According to PET-OMAD-S (machine-learned potential), orthorhombic GaAlPSb in P2221, orthorhombic has a volume of 24.2 Å³/atom.

According to optB88-vdW, trigonal WPtS2Se2 in P3m1, trigonal (remark: doubtful) has a density of states within about 0.2 eV of the Fermi level of 0.175 states/eV per atom.